First-principles data

crystal; symmetry; case; method; remark; computed band-gap energy [eV]; experimental value
Al4TeSe2S; P3m1; +1.6% uniaxial strain along [1-100], other dimensions held; LDA; -; 0.55; -
YInGa₆N₈; C2/m; -; r²SCAN; doubtful: the gap is so narrow that the bands may be crossed or inverted; 0.14; -
Al2PAs; P-4m2; -; r²SCAN; -; 1.79; -
GaAlSb₂; P3m1; -; GW (G₀W₀@PBE); -; 0.85; -
NbSi₂C₃; P3m1; -1.2% (112̄0) biaxial strain; GGA-PBE; -; 0.00; -
W2ReO9; P-3m1; -; GGA-PBE; -; 0.00; -
TaCo₂; Fd3̄m; at the lattice parameters of TaV₂; r²SCAN; -; 0.00; -
Na₃LiCl₄; P4̄3m; -; GGA-PBEsol; -; 4.93; -
Ge₃Hf₃N₈; Imm2; -; HSE06@PBE; -; 1.79; -
rock-salt LuS; -; -; WC; -; 0.00; -
wurtzite CdSe; P63mc; -; HSE06@PBE; -; 1.45; band gap 1.75 eV (n-type)
hexagonal BN; -; -3% (0001) biaxial strain; LDA; -; 3.59; unstrained BN (h-BN, P63/mmc): band gap 6.1 eV
TiSnO₄; Pnc2; -2.4% [010] uniaxial strain; GW (G₀W₀@PBEsol); -; 4.18; -
Cs₂LiBiBr₆; P4/mmm; -; HSE06@PBE; -; 1.72; -
FeSe; -; sheet, +1.5% biaxial strain in its plane; LDA; doubtful; 0.00; -
Ga4TeSeS2; P3m1; -; HSE06; -; 0.84; -